DFT results

| compound | space group | functional | remark | result |
|---|---|---|---|---|
| LaBa<sub>3</sub> | Fm-3m | GGA-PBEsol | - | elastic constant C44 14.40 GPa; Poisson's ratio (Hill average) 0.195; longitudinal speed of sound in a polycrystal 2.377 km/s; transverse speed of sound in a polycrystal 1.463 km/s; elastic Debye temperature 130.9 K |
| Sr<sub>2</sub>KNSe | P4/mmm | GGA-PBEsol | - | elastic constant C44 16.93 GPa; Poisson's ratio (Hill average) 0.227; longitudinal speed of sound in a polycrystal 4.441 km/s; transverse speed of sound in a polycrystal 2.640 km/s; elastic Debye temperature 292.2 K |
| In5NSb4 | I-4 | SevenNet-0 (machine-learned potential) | - | elastic constant C44 15.13 GPa; Poisson's ratio (Hill average) 0.369; longitudinal speed of sound in a polycrystal 3.309 km/s; transverse speed of sound in a polycrystal 1.508 km/s; elastic Debye temperature 160.2 K |
| Ta2CuAl3 | R-3m | EAM (force field) | doubtful: it relaxed to a cell whose proportions differ from the given one's by over 8% | elastic constant C44 31.69 GPa; Poisson's ratio (Hill average) 0.370; longitudinal speed of sound in a polycrystal 4.298 km/s; transverse speed of sound in a polycrystal 1.953 km/s; elastic Debye temperature 259.4 K |
| SrLiAs | P-6m2 | SevenNet-l3i5 (machine-learned potential) | - | elastic constant C44 17.56 GPa; Poisson's ratio (Hill average) 0.257; longitudinal speed of sound in a polycrystal 4.376 km/s; transverse speed of sound in a polycrystal 2.502 km/s; elastic Debye temperature 285.1 K |
| Sr<sub>3</sub>BaSb<sub>2</sub>O | I4mm | SevenNet-0 (machine-learned potential) | - | elastic constant C44 13.75 GPa; Poisson's ratio (Hill average) 0.295; longitudinal speed of sound in a polycrystal 3.414 km/s; transverse speed of sound in a polycrystal 1.839 km/s; elastic Debye temperature 191.5 K |
| Ga<sub>6</sub>Si<sub>5</sub> | R-3c | PET-MAD-S 1.6 (machine-learned potential) | - | elastic constant C44 48.06 GPa; Poisson's ratio (Hill average) 0.244; longitudinal speed of sound in a polycrystal 5.626 km/s; transverse speed of sound in a polycrystal 3.272 km/s; elastic Debye temperature 405.6 K |
| V<sub>2</sub>HfCN<sub>2</sub> | I4mm | MACE-MPA-0 (machine-learned potential) | - | elastic constant C44 98.84 GPa; Poisson's ratio (Hill average) 0.279; longitudinal speed of sound in a polycrystal 7.102 km/s; transverse speed of sound in a polycrystal 3.933 km/s; elastic Debye temperature 602.7 K |
| LaAgGa6 | P4/mmm | PET-OMAD-S (machine-learned potential) | - | elastic constant C44 33.43 GPa; Poisson's ratio (Hill average) 0.393; longitudinal speed of sound in a polycrystal 3.543 km/s; transverse speed of sound in a polycrystal 1.489 km/s; elastic Debye temperature 186.5 K |
| BiIn<sub>2</sub>CuSe<sub>2</sub> | I-4m2 | GGA-PBEsol | - | elastic constant C44 17.36 GPa; Poisson's ratio (Hill average) 0.366; longitudinal speed of sound in a polycrystal 3.285 km/s; transverse speed of sound in a polycrystal 1.509 km/s; elastic Debye temperature 166.2 K |
| Ca<sub>3</sub>PBr<sub>3</sub> | Pm-3m | HSE | - | elastic constant C44 19.72 GPa; Poisson's ratio (Hill average) 0.228; longitudinal speed of sound in a polycrystal 4.775 km/s; transverse speed of sound in a polycrystal 2.835 km/s; elastic Debye temperature 303.9 K |
| SnZnAg | F-43m | HSE | - | elastic constant C44 18.22 GPa; Poisson's ratio (Hill average) 0.415; longitudinal speed of sound in a polycrystal 3.163 km/s; transverse speed of sound in a polycrystal 1.204 km/s; elastic Debye temperature 145.6 K |
| AgLaCdCa | P4mm | PET-OMat-S (machine-learned potential) | - | elastic constant C44 21.72 GPa; Poisson's ratio (Hill average) 0.292; longitudinal speed of sound in a polycrystal 3.207 km/s; transverse speed of sound in a polycrystal 1.738 km/s; elastic Debye temperature 189.3 K |
| In<sub>2</sub>ScRbI<sub>6</sub> | R3 | PET-MAD-S 1.6 (machine-learned potential) | - | elastic constant C44 5.15 GPa; Poisson's ratio (Hill average) 0.413; longitudinal speed of sound in a polycrystal 1.767 km/s; transverse speed of sound in a polycrystal 0.681 km/s; elastic Debye temperature 64.24 K |
| Ga<sub>2</sub>Ir<sub>3</sub>Sr | P6/mmm | GGA-PBEsol | - | elastic constant C44 82.59 GPa; Poisson's ratio (Hill average) 0.295; longitudinal speed of sound in a polycrystal 4.638 km/s; transverse speed of sound in a polycrystal 2.501 km/s; elastic Debye temperature 320.5 K |
| cobalt(II) metaphosphate | P-31m | GGA-PBEsol | not the ground state | elastic constant C44 69.75 GPa; largest spin moment on one atom 2.601 μB; Poisson's ratio (Hill average) 0.269; longitudinal speed of sound in a polycrystal 8.647 km/s; transverse speed of sound in a polycrystal 4.861 km/s; elastic Debye temperature 786.5 K |